Simulation summary

Compound & System & Theory & Remark & Result \\
\hline
fully oxygen-covered TiN(111), with the O adatoms extending the N sublattice and a third of them carrying H & surface Ti atom (bonded to 3 O and H, and to Cl of the adsorbate; 0.6 Å above the adsorbate-free surface's top heavy atom) beside intact adsorbed TaCl5, at a coverage of 1.08/nm² & r2SCAN on r2SCAN+rVV10 geometries & an idealized termination; a bond of the surface opens & net Bader charge of the titanium atom in the ground state 2.15 e; Q_Bader of Ti (final state, incl. core-hole charge) 1.77 e \\
Ti(0001) (clean surface) & surface Ti atom (bonded to 2 H and 9 Ti, and to C of the adsorbate; 0.2 Å above the adsorbate-free surface's top heavy atom; one of 2 alike) beside reacted SiMe3(NHSiMe3) (split into C6H12NSi2 (on Ti) and 7 × H (on Ti)), at a coverage of 0.84/nm² & r2SCAN on r2SCAN+rVV10 geometries & other products may be lower & net Bader charge of the titanium atom in the ground state 0.80 e; Q_Bader of Ti (final state, incl. core-hole charge) 0.19 e; spread of initial-state Ti 2p3/2 binding-energy shifts over like sites (maximum minus minimum) 0.19 eV \\